Calculated properties

Compound  Case  Method  Remark  Enthalpy at 298 K relative to the separated reactants [kJ/mol]
reactant complex of the gas-phase abstraction Ir(EtCp)(CO)2 + CH3 → Ir(cyclo[C(CHCH3)CHCHCHCH])(CO)2 + CH4  total electron spin 1/2  PBE0-D3(BJ)//ωB97X-D3(BJ)  not checked against measurements  -5.5
reactant complex of the gas-phase ligand exchange MoCp2Cl2 + AlCl3 → MoCpCl3 + AlCpCl2  spin-zero state  ωB97M-V//ωB97X-D3(BJ)  not checked against measurements; spin-contaminated  -158.4
intermediate minimum on the potential energy surface for the gas-phase ligand exchange SnCl2 + BBr3 → SnBrCl + BBr2Cl  singlet state, after bond formation but before bond cleavage  PW6B95-D3(BJ)//ωB97X-D3(BJ)  not checked against measurements  -41.9
reactant complex of the gas-phase ligand exchange PtH(CH3)2Cp + BH3 → PtH2(CH3)Cp + BH2CH3  spin-zero state  PBE0-D3(BJ)//ωB97X-D3(BJ)  not checked against measurements  -53.7
the product complex of the gas-phase abstraction Sc(N(CH3)2)3 + O → Sc(CH3NCH2)(N(CH3)2)2 + OH  triplet  r²SCAN-D4//ωB97X-D3(BJ)  not checked against measurements  -428.5
the reactant complex of the gas-phase protolysis Ta(OH)2Cl3 + H2O → Ta(OH)3Cl2 + HCl  singlet  PW6B95-D3(BJ)//ωB97X-D3(BJ)  not checked against measurements  -70.1
product complex of the gas-phase protolysis Rh(EtCp)(CO)2 + CH3SH → Rh(CH3S)(CO)2 + EtCpH  singlet; EtCpH: 1-ethylcyclopentadiene  ωB97M-V//ωB97X-D3(BJ)  not checked against measurements  12.7
the product complex of the gas-phase silylation Ti(CH3CH(CH3)O)4 + Si2H6 → Ti(CH3CH(CH3)O)3(SiH3) + SiH3OCH(CH3)2  singlet  ωB97M-V//ωB97X-D3(BJ)  not checked against measurements  -1.2
reactant complex of the gas-phase ligand exchange Ni(acac)2 + SiH3N(CH3)2 → Ni(N(CH3)2)(acac) + SiH3OC(CH3)(CHC(CH3)(O))  triplet; acac: acetylacetonate  PBE0-D3(BJ)//ωB97X-D3(BJ)  not checked against measurements; a ground state's spin is unsure  -68.5
an intermediate of the gas-phase ligand exchange Hf(CH3O)4 + SiH2Cl2 → Hf(CH3O)3Cl + SiH2ClOCH3  singlet, with both the old and the new bonds  ωB97M-V//ωB97X-D3(BJ)  not checked against measurements  -38.0
product complex of the gas-phase protolysis TaH2(NH2)Cp2 + NH3 → TaH(NH2)2Cp2 + H2  spin-zero state  PW6B95-D3(BJ)//ωB97X-D3(BJ)  not checked against measurements  11.7
reactant complex (RC) of the protolysis W(OH)3Cl3(g) + H2O(g) → W(OH)4Cl2(g) + HCl(g)  spin-zero state  PBE0-D3(BJ)//ωB97X-D3(BJ)  not checked against measurements  -54.4